[GGA-PBEsol] ordered Sn0.1Si0.4Ge0.5 (space group I-4): theoretical band gap = 0.49 eV
[rigid-ion Morse (force field)] SnSi3O8 (space group Fmm2), at 4 GPa: volume = 19.6 Å³/atom
[GGA-PBE] VMoSe2Te2, free-standing 2D crystal, at the lattice parameters of WMoSe2Te2: mean distance to the nearest neighbour = 2.578 Å, height between the outermost atoms = 3.747 Å, mean distance from the V site to its 6 nearest neighbours = 2.608 Å
[GGA-PBEsol] LuInGa2O6 (space group P-3m1), at the lattice parameters of ScInGa2O6: mean distance to the nearest neighbour = 1.973 Å
[GGA-PBEsol] α-NiS (space group P63/mmc), +2% strain along [1-100], no Poisson relaxation: density of states within about 0.2 eV of the Fermi level = 0.637 states/eV per atom, mean Fermi velocity = 3.468 10⁵ m/s, energy relative to the unstrained cell = 2.880 meV/atom, uniaxial stress, positive in tension = 3.829 GPa
[GGA-PBEsol] δ-WN (space group P-6m2), +1.2% uniaxial strain along [1-100] (remark: without LO-TO splitting): top optical phonon = 486 cm-1
[GGA-PBEsol] CsCl-type ZrRu, external pressure of 10 GPa (remark: without LO-TO splitting): top optical phonon = 211 cm-1
[GGA-PBE] Pd5AlI2, sheet, +0.75% uniaxial strain in its plane, at right angles to a shortest lattice vector: work function = 4.29 eV
[GGA-PBEsol] SrCaZr2O6 (space group Fm-3m): theoretical band gap = 3.28 eV
[PET-OMAD-S+D3(BJ) (machine-learned potential)] Ga3As2Bi (space group I-4m2), at the lattice parameters of Ga3As2Sb: bulk modulus = 70 GPa
[PBE0] SiSSe (space group P3m1), at the lattice parameters of GeSSe: theoretical band gap = 2.14 eV
[GGA-PBE] MgZnGe2O6 (space group C2/c) (remark: doubtful): hole mass (harmonic mean over directions) = 2.358 m_e